Calculated properties

Compound	Space group	Method	Result
CsBiMn2Br8	R32	r²SCAN+U+rVV10	hole effective mass mh* in the (001) plane 4.3 m0
Tl4InSbCl12	P4/mmm	r²SCAN+rVV10	hole effective mass mh* in the (001) plane 1.5 m0; hole effective mass along the c axis 5.6 m0
Tl₂Pt(CN)₄	P2₁/c	r2SCAN	m*h,b 1.6 m0; mh* along a 4.0 m0; hole effective mass perpendicular to the ab plane 7.0 m0
BaIn₂F₈	C2/m	r2SCAN	m*h (8° off [101̄]) 4.2 m0; m*h,b 16 m0; m*h (19° off [101]) 26 m0